r2SCAN50 run on Se2Cl [#12] finished: computed largest spacing between adjacent energy levels near the Fermi level = 3.808 eV, computed energy of the lowest unoccupied state relative to the highest occupied state = 3.808 eV
SCAN run on cubic Hf3N4 [I-43d], neutral N interstitial, 28-atom cell finished: net spin magnetic moment per cell = 1 μB, largest atomic spin magnetic moment = 0.246 μB
r2SCAN run on CsVMo2O8 (10-10) surface [#164], d_slab = 14.7 Å finished: largest atomic spin magnetic moment = 1.509 μB
r2SCAN+D3(BJ) run on Zr3TaS8 [R-3m], Bi substituting for Ta, 1 in 4 finished: DOS within ~0.4 eV of EF = 0.253 states/eV per atom
r2SCAN run on Ru2NiAl2 [I4mm], neutral Al-on-Ru antisite (next to 8 Al, 1 Ni and 5 Ru), 25-atom cell, from the pure elements finished: formation energy = 0.30 eV
N12 run on Ru3Co3Ge2Si4 [#38] finished: DOS within ~0.4 eV of EF = 0.579 states/eV per atom, spin polarization ratio near the Fermi energy = 0.10 %, largest atomic spin magnetic moment = 0.683 μB
HSE06 run on Cs2PbZn2S4 [C2/m], (010) surface, 4.0 Å film finished: mean nearest-neighbor separation = 2.540 Å, height difference between the highest and lowest nuclei in the film = 2.663 Å, shortest interatomic distance = 2.216 Å
r2SCAN run on monoclinic FeAsO4 [P21/c], Co substituting for Fe, 1 in 8 (remark: not the ground state) finished: net spin magnetic moment per cell = 39 μB, largest atomic spin magnetic moment = 3.972 μB
r2SCAN run on B4Si4Ge4AsP3 [P-4] finished: volume = 16.2 Å3/atom
HSE06 run on Li4Sr3Si2N6 [#12], phosphorus-on-nitrogen substitution (7-fold site), sublattice concentration 1/18 finished: computed largest spacing between adjacent energy levels near the Fermi level = 3.101 eV, computed energy of the lowest unoccupied state relative to the highest occupied state = 3.101 eV
r2SCAN run on SrLa2Ag [#99], barium-on-strontium substitution, sublattice concentration 1/8 finished: unit-cell edge length a = 3.848 Å, c lattice constant = 9.574 Å, average bond length at the dopant site (13 nearest neighbors) = 3.852 Å, per-atom volume change ΔV/V0 = 0.627 %
MACE-MPA-0 (machine-learned potential) run on La5Ru2 [#2], iridium-on-ruthenium substitution, sublattice concentration 1/8 finished: substitution energy E_sub = -1.02 eV